DFT results

According to DFT (LDA), a stack of α-In2Se3-type Ga2Se3 (fourfold side down), α-In2Se3-type Ga2Se3 (fourfold side down) and α-In2Se3-type Ga2Se3 (fourfold side up) (bottom to top) in AbBcA BcCaB CbAaC stacking (stacking written from the bottom layer up, anion sites capitalized) (remark: not checked against measurements; rough, as the gap is nearly or fully closed) has a vacuum-aligned VBM (upper-side vacuum) of -4.862 eV and a conduction-band minimum (CBM) measured from the upper-surface vacuum level of -4.797 eV.
At the HSE06 on r2SCAN+rVV10 geometries level, the 2D heterojunction of monolayer ZrS$_2$ and polar α-In$_2$Se$_3$-structured monolayer Ga$_2$Se$_3$ (1×1 ZrS$_2$ overlayer on the sixfold side of a 1×1 polar layer strained to match it, polarization directed away from the overlayer) (remark: not checked against measurements) shows a valence band maximum at 0.24 of the way from Γ to M relative to the upper vacuum level of -6.411 eV, a layer-resolved VBM weight (layer 1, numbered bottom to top) of 100 %, a layer-resolved VBM weight (layer 2, numbered bottom to top) of 0.00 %, a CBM energy at the M point referenced to the top-surface vacuum level of -5.123 eV, a layer 1 contribution to the CBM (layers counted from the bottom) of 4 % and a layer 2 contribution to the CBM (layers counted from the bottom) of 96 %.
According to optB86b-vdW, monolayer HfSe2 on a polar monolayer of CuInP2Se6 (√3×√3 on 1×1 cells, rotated by 30°, the polar layer strained to fit, the polar layer's dipole away from HfSe2, which lies on its side without the Cu) (remark: not checked against measurements) has a vacuum-aligned VBM (upper-side vacuum) of -5.636 eV and a conduction-band minimum (CBM) measured from the upper-surface vacuum level of -5.152 eV.
According to HSE06 on r2SCAN+rVV10 geometries, an AbA BcB CaC van der Waals homostructure of 3 MoSe$_2$ layers (stacking written from the bottom layer up, anion sites capitalized) (remark: not checked against measurements) has an E$_{VBM}$(Γ) − E$_{vac}$ (top side) of -5.523 eV, a layer-resolved VBM weight (layer 1, numbered bottom to top) of 16 %, a layer-resolved VBM weight (layer 2, numbered bottom to top) of 58 %, a layer-resolved VBM weight (layer 3, numbered bottom to top) of 26 %, an energy of the conduction band bottom at K with the top-side vacuum level set to zero of -3.902 eV and a layer 1 contribution to the CBM (layers counted from the bottom) of 100 %.
At the HSE06 on r2SCAN+rVV10 geometries level, the SnS$_2$ (top)/GaSe (bottom) bilayer with antiparallel alignment and AbbA CbA stacking (stacking sequence read from the bottom up, capital letters denote anions, lattice-matched by strain) (remark: not checked against measurements) shows a valence band edge vs. the vacuum level above the top surface (at 0.24 of the way along Γ→K) of -6.344 eV, a layer-resolved VBM weight (layer 1, numbered bottom to top) of 93 %, a layer-resolved VBM weight (layer 2, numbered bottom to top) of 7 %, a CBM energy at the M point referenced to the top-surface vacuum level of -5.024 eV, a layer 1 contribution to the CBM (layers counted from the bottom) of 2 % and a layer 2 contribution to the CBM (layers counted from the bottom) of 98 %.
At the rev-vdW-DF2 level, the H-MoSTe/MoSe$_2$ van der Waals bilayer (AbA CaC, upper layer ordered S-Mo-Te from the interface) (stacking sequence read from the bottom up, capital letters denote anions, lattice-matched by strain) (remark: not checked against measurements) shows a vacuum-aligned VBM (upper-side vacuum) of -3.880 eV and a conduction-band minimum (CBM) measured from the upper-surface vacuum level of -3.530 eV.
According to rev-vdW-DF2, an AbA BcB-stacked WS$_2$ bilayer at 0° twist (biaxially strained by -4%, stacking written from the bottom layer up, anion sites capitalized) (remark: not checked against measurements) has a vacuum-aligned VBM (upper-side vacuum) of -5.784 eV and a conduction-band minimum (CBM) measured from the upper-surface vacuum level of -4.281 eV.
According to DFT (LDA), Ga$_2$S$_3$ (monolayer, structure type α-In$_2$Se$_3$) (+4% in-plane biaxial strain, relaxed starting from a polar phase, metal coordination number 4 in the lower sublayer and 6 in the upper) (remark: not checked against measurements) has a vacuum-aligned VBM (upper-side vacuum) of -7.161 eV and a conduction-band minimum (CBM) measured from the upper-surface vacuum level of -5.793 eV.
At the rev-vdW-DF2 level, the H-WSTe/MoSe$_2$ van der Waals bilayer (AbA CaC, upper layer ordered S-W-Te from the interface) (stacking sequence read from the bottom up, capital letters denote anions, lattice-matched by strain) (remark: not checked against measurements) shows a vacuum-aligned VBM (upper-side vacuum) of -3.854 eV and a conduction-band minimum (CBM) measured from the upper-surface vacuum level of -3.277 eV.
At the HSE06 on r2SCAN+rVV10 geometries level, a vdW bilayer with a WSe$_2$ lower layer and a MoSSe upper layer (inner S, central Mo, outer Se) stacked AbA BaB (stacking sequence read from the bottom up, capital letters denote anions, lattice-matched by strain) (remark: not checked against measurements) shows an E$_{VBM}$(K) − E$_{vac}$ (top side) of -4.756 eV, a layer-resolved VBM weight (layer 1, numbered bottom to top) of 100 %, a layer-resolved VBM weight (layer 2, numbered bottom to top) of 0.00 %, an energy of the conduction band bottom at K with the top-side vacuum level set to zero of -3.816 eV, a layer 1 contribution to the CBM (layers counted from the bottom) of 0.00 % and a layer 2 contribution to the CBM (layers counted from the bottom) of 100 %.
According to optB86b-vdW, monolayer InSe on a polar monolayer of α-In2Se3-type Ga2Te3 (1×1 on 1×1 cells, the polar layer strained to fit, the polar layer's dipole away from InSe, which lies on its sixfold side) (remark: not checked against measurements; rough, as the gap is nearly or fully closed) has a vacuum-aligned VBM (upper-side vacuum) of -5.059 eV and a conduction-band minimum (CBM) measured from the upper-surface vacuum level of -5.048 eV.
At the rev-vdW-DF2 with spin-orbit coupling level, a 5-layer stack of MoS2 in AbA BaB AcA CaC AcA stacking (stacking written from the bottom layer up, anion sites capitalized) (remark: not checked against measurements) shows an E$_{VBM}$(Γ) − E$_{vac}$ (top side) of -5.554 eV, a layer-resolved VBM weight (layer 1, numbered bottom to top) of 3 %, a layer-resolved VBM weight (layer 2, numbered bottom to top) of 19 %, a layer-resolved VBM weight (layer 3, numbered bottom to top) of 40 %, a layer-resolved VBM weight (layer 4, numbered bottom to top) of 31 % and a layer-resolved VBM weight (layer 5, numbered bottom to top) of 7 %.
At the DFT-r2SCAN level, 2D NbOBr$_2$ (monolayer, NbOI$_2$ prototype) (at +4% strain along the halogen-bridged axis with the other axis held, relaxed from a polar start) (remark: not checked against measurements) shows a vacuum-aligned VBM (upper-side vacuum) of -5.862 eV and a conduction-band minimum (CBM) measured from the upper-surface vacuum level of -4.857 eV.
According to DFT (LDA), a 5-layer stack of WSe2 in AbA BaB CbC BcB CbC stacking (sites lettered from the bottom, anions in capitals) (remark: not checked against measurements) has a vacuum-aligned VBM (upper-side vacuum) of -5.040 eV and a conduction-band minimum (CBM) measured from the upper-surface vacuum level of -4.103 eV.
According to r2SCAN+rVV10, a stack of MoS2, WS2 and WS2 (bottom to top) in AbA BcB CaC stacking (stacking sequence read from the bottom up, capital letters denote anions, lattice-matched by strain) (remark: not checked against measurements) has an E$_{VBM}$(Γ) − E$_{vac}$ (top side) of -5.465 eV, a layer-resolved VBM weight (layer 1, numbered bottom to top) of 11 %, a layer-resolved VBM weight (layer 2, numbered bottom to top) of 58 %, a layer-resolved VBM weight (layer 3, numbered bottom to top) of 31 %, an energy of the conduction band bottom at K with the top-side vacuum level set to zero of -4.467 eV and a layer 1 contribution to the CBM (layers counted from the bottom) of 100 %.
According to DFT (LDA), a bilayer of WSSe (S-W-Se from the bottom) on MoSSe (S-Mo-Se from the bottom) in AbA CbC stacking (stacking sequence read from the bottom up, capital letters denote anions, lattice-matched by strain) (remark: not checked against measurements) has a vacuum-aligned VBM (upper-side vacuum) of -4.766 eV and a conduction-band minimum (CBM) measured from the upper-surface vacuum level of -3.598 eV.
According to rev-vdW-DF2 with spin-orbit coupling, a bilayer of MoSSe (S-Mo-Se from the bottom) in AbA CaC stacking (sites lettered from the bottom, anions in capitals) (remark: not checked against measurements) has an E$_{VBM}$(Γ) − E$_{vac}$ (top side) of -4.682 eV, a layer-resolved VBM weight (layer 1, numbered bottom to top) of 80 %, a layer-resolved VBM weight (layer 2, numbered bottom to top) of 20 %, an energy of the conduction band bottom at K with the top-side vacuum level set to zero of -3.853 eV, a layer 1 contribution to the CBM (layers counted from the bottom) of 0.00 % and a layer 2 contribution to the CBM (layers counted from the bottom) of 100 %.
According to optB86b-vdW, a stack of α-In2Se3 (fourfold side down), α-In2Se3 (fourfold side up) and α-In2Se3 (fourfold side down) (bottom to top) in AbBcA CaBbC AbBcA stacking (stacking written from the bottom layer up, anion sites capitalized) (remark: not checked against measurements) has a vacuum-aligned VBM (upper-side vacuum) of -6.392 eV and a conduction-band minimum (CBM) measured from the upper-surface vacuum level of -6.010 eV.
According to optB86b-vdW, 2L SnSe$_2$ with antiparallel AbC-AcB stacking order (compressive normal stress of 2 GPa across the layers, letters run bottom to top, capital letters denote anions) (remark: not checked against measurements) has a vacuum-aligned VBM (upper-side vacuum) of -6.012 eV and a conduction-band minimum (CBM) measured from the upper-surface vacuum level of -5.449 eV.
At the optB86b-vdW level, a PtS$_2$/CuInP$_2$S$_6$ heterostructure (monolayer on polar monolayer) (√3×√3/1×1 supercell, twist angle 30°, polar layer strained to match, its polarization pointing toward PtS$_2$, which is on its Cu side) (remark: not checked against measurements) shows a vacuum-aligned VBM (upper-side vacuum) of -6.019 eV and a conduction-band minimum (CBM) measured from the upper-surface vacuum level of -4.734 eV.
According to HSE06 on r2SCAN+rVV10 geometries, a 3-layer stack of WSi2N4 in AbBcBbA CaAbAaC AbBcBbA stacking (stacking written from the bottom layer up, anion sites capitalized) (remark: not checked against measurements) has an E$_{VBM}$(Γ) − E$_{vac}$ (top side) of -5.403 eV, a layer-resolved VBM weight (layer 1, numbered bottom to top) of 6 %, a layer-resolved VBM weight (layer 2, numbered bottom to top) of 88 %, a layer-resolved VBM weight (layer 3, numbered bottom to top) of 6 %, an energy of the conduction band bottom at K with the top-side vacuum level set to zero of -2.825 eV and a layer 1 contribution to the CBM (layers counted from the bottom) of 50 %.
According to HSE06 on r2SCAN+rVV10 geometries, monolayer MoS2 on a polar monolayer of CuGaP2Se6 (2×2 on 1×1 cells, the polar layer strained to fit, the polar layer's dipole away from MoS2, which lies on its side without the Cu) (remark: not checked against measurements) has a valence band maximum relative to the vacuum above (at Γ in the supercell's folded zone) of -6.360 eV, a layer-resolved VBM weight (layer 1, numbered bottom to top) of 5 %, a layer-resolved VBM weight (layer 2, numbered bottom to top) of 95 %, a vacuum-aligned CBM (top-surface vacuum, supercell Γ) of -4.527 eV, a layer 1 contribution to the CBM (layers counted from the bottom) of 98 % and a layer 2 contribution to the CBM (layers counted from the bottom) of 2 %.
According to PBEsol with spin-orbit coupling, 2D NbOCl$_2$ (monolayer, NbOI$_2$ prototype) (at -2% strain along the halogen-bridged axis with the other axis held, relaxed from a polar start) (remark: not checked against measurements) has an E$_{VBM}$(S) − E$_{vac}$ (top side) of -5.866 eV and an energy of the conduction band bottom at Y with the top-side vacuum level set to zero of -5.142 eV.
According to optB86b-vdW, the 2D heterojunction of monolayer MoSe$_2$ and polar α-In$_2$Se$_3$-structured monolayer In$_2$S$_3$ ((2×2)/(√3×√3)R30° supercell, polar layer strained to match, polarization pointing away from MoSe$_2$ on its octahedral side) (remark: not checked against measurements; rough, as the gap is nearly or fully closed) has a vacuum-aligned VBM (upper-side vacuum) of -5.486 eV and a conduction-band minimum (CBM) measured from the upper-surface vacuum level of -5.462 eV.